{"formula": "Zn3WN4", "sg": "Pmn21", "case": "Cd substituting for Zn (site 2 of 2), 1 in 12", "xc": "DFT (r2SCAN)", "substitutional energy [eV]": 1.04}